DFT results

DFT-r2SCAN gives an O atom (bonded to 2 In and 1 Zn; to 2 In and 2 Zn without the defect; 1.79 Å from the defect) at an O vacancy (charge 0; the missing O was bonded to 3 In and 1 Ga; nearest metals In at 1.9 Å, In at 2.0 Å, In at 2.5 Å, Ga at 2.5 Å and Ga at 2.9 Å) in amorphous InGaZnO4 (remark: not checked against measurements; a learned potential made the glass; with the core hole its sign may differ) an initial-state O 1s core-level shift (CLS) from the mean O binding energy in the defect-free film of -0.46 eV and an initial-state O 1s core-level binding energy shift relative to the same atom in the defect-free structure of 0.06 eV.